Calculated properties

According to r²SCAN, Pd replacing Rh (Pd_Rh) in CrIr2Rh (Ama2) (sublattice concentration 1/8) has a density of states within about 0.4 eV of the Fermi level of 0.919 states/eV per atom, a spin polarisation near the Fermi level of 31.92 %, a net spin moment of the cell of 10.47 μB and a largest spin moment on one atom of 2.480 μB. At the optB88-vdW level, Zn substituting for Pd (site 4 of 4) in Pd9GaSn2 (P4/mmm) (11.1% Zn) shows a density of states within about 0.4 eV of the Fermi level of 0.327 states/eV per atom. At the r²SCAN level, a neutral missing Cu atom (v_Cu) in PdCu2 (I4/mmm) (periodic cell with 27 atoms) shows a density of states within about 0.4 eV of the Fermi level of 0.324 states/eV per atom. According to HSE06, WB2 (R-3m) has a density of states within about 0.4 eV of the Fermi level of 0.238 states/eV per atom. According to r2SCAN+SOC, Ni replacing Pd (Ni_Pd) in Pd2B (Pnnm) (doped with 6.25% nickel) has a density of states within about 0.4 eV of the Fermi level of 0.262 states/eV per atom. At the r²SCAN level, a neutral missing Zr atom (v_Zr) in Sc2Zr2Ag (I4/mmm) (periodic cell with 25 atoms) shows a density of states within about 0.4 eV of the Fermi level of 1.150 states/eV per atom. According to r2SCAN+rVV10, Hf4RhPd3 (Pm) has a density of states within about 0.4 eV of the Fermi level of 0.711 states/eV per atom. At the r2SCAN+SOC level, In replacing Si (In_Si) (8-fold site) in Sc2Pt4AlSi3 (P-4m2) (sublattice concentration 1/12) shows a density of states within about 0.4 eV of the Fermi level of 0.510 states/eV per atom. At the PBEsol level, Co replacing Ni (Co_Ni) in Ni2Si3 (P6_3/mmc) (sublattice concentration 1/12) shows a density of states within about 0.4 eV of the Fermi level of 0.292 states/eV per atom. At the r2SCAN+SOC level, In substituting for Bi in Y2BiO2 (I4/mmm) (20% In) shows a density of states within about 0.4 eV of the Fermi level of 0.213 states/eV per atom. According to optB88-vdW, a neutral Cu antisite on the In site (Cu_In) in Pd9CuIn2 (P4/mmm) (periodic cell with 24 atoms) has a density of states within about 0.4 eV of the Fermi level of 0.896 states/eV per atom. At the LDA level, a neutral Zr-on-Hf antisite in HfZrGe2 (R-3m) (28-atom cell) shows a density of states within about 0.4 eV of the Fermi level of 0.281 states/eV per atom. At the PBEsol level, W8Ge2GaSi13 (Cm) (dopant pair: middle) (remark: doubtful: the cell isn't fully relaxed) shows a density of states within about 0.4 eV of the Fermi level of 0.202 states/eV per atom and an interaction energy of the pair (negative for attraction) of 0.256 eV. According to AM05, Fe replacing Al (Fe_Al) in purple plague (AuAl2) (sublattice concentration 1/16) has a density of states within about 0.4 eV of the Fermi level of 0.365 states/eV per atom, a spin polarisation near the Fermi level of -10.24 %, a net spin moment of the cell of 2.791 μB and a largest spin moment on one atom of 2.864 μB. According to PBEsol+SOC, I replacing Se (I_Se) (site 3 of 3) in a sheet of VPtSe3Te (doped with 16.7% iodine) has a density of states within about 0.4 eV of the Fermi level of 0.486 states/eV per atom, a net spin moment of the cell of 1.922 μB, a largest spin moment on one atom of 1.137 μB and a largest orbital moment on one atom, in size of 0.019 μB. According to r²SCAN, Mg on a lattice site (Mg_Ti) in α-Ti (sublattice concentration 1/36) has a density of states within about 0.4 eV of the Fermi level of 1.111 states/eV per atom. According to r²SCAN, Pt2NiCuAl4 (P4mm) has a density of states within about 0.4 eV of the Fermi level of 0.306 states/eV per atom. According to r²SCAN, Ba2AuGa3Al4 (P-4m2) has a density of states within about 0.4 eV of the Fermi level of 0.325 states/eV per atom. At the HSE12 level, Na replacing Ca (Na_Ca) in CaScNi2Al4 (Amm2) (sublattice concentration 1/4) shows a density of states within about 0.4 eV of the Fermi level of 0.328 states/eV per atom. At the r²SCAN level, neutral interstitial Al (Al_i) in Ca2AgGa3Al4 (P-4m2) (periodic cell with 30 atoms) shows a density of states within about 0.4 eV of the Fermi level of 0.238 states/eV per atom. At the HSE03 level, Mg14MnBi (P-6m2) shows a density of states within about 0.4 eV of the Fermi level of 0.409 states/eV per atom, a spin polarisation near the Fermi level of -6.45 % and a largest spin moment on one atom of 4.606 μB. At the r²SCAN level, LaCoAl (Pbcm) shows a density of states within about 0.4 eV of the Fermi level of 0.695 states/eV per atom. According to r²SCAN, MoIr5Al4 (P4/mmm) (remark: doubtful) has a density of states within about 0.4 eV of the Fermi level of 0.263 states/eV per atom. According to SG4, S replacing N (S_N) in Ti2ZnN (P6_3/mmc) (sublattice concentration 1/8) has a density of states within about 0.4 eV of the Fermi level of 0.576 states/eV per atom. According to optPBE-vdW, Cd substituting for Ir in NbIr3 (Pm-3m) (1 in 24) has a density of states within about 0.4 eV of the Fermi level of 0.488 states/eV per atom. According to r²SCAN, Sc6PtSe2 (P-62m) has a density of states within about 0.4 eV of the Fermi level of 0.985 states/eV per atom. At the HSE06 level, W substituting for Al in Ti2AlC MAX phase (P63/mmc) (1 in 8) shows a density of states within about 0.4 eV of the Fermi level of 0.412 states/eV per atom. According to OFR2, Sr2Rh4ZnSn3 (P-4m2) has a density of states within about 0.4 eV of the Fermi level of 0.485 states/eV per atom. According to r2SCAN+D3(BJ)-ATM, Nb substituting for Ta in Mg3TaPd4 (P4/mmm) (1 in 4) has a density of states within about 0.4 eV of the Fermi level of 0.404 states/eV per atom. According to r²SCAN, a neutral Ni antisite on the Fe site (Ni_Fe) (site 2 of 3) in Fe7Ni (I4/mmm) (periodic cell with 32 atoms) has a density of states within about 0.4 eV of the Fermi level of 0.571 states/eV per atom, a spin polarisation near the Fermi level of -54.27 %, a net spin moment of the cell of 78.58 μB and a largest spin moment on one atom of 2.976 μB. At the PBEsol level, HfTi6Sn4 (R-3m) shows a density of states within about 0.4 eV of the Fermi level of 1.019 states/eV per atom. At the PBEsol level, Pt3Al (Pm-3m) shows a density of states within about 0.4 eV of the Fermi level of 0.576 states/eV per atom.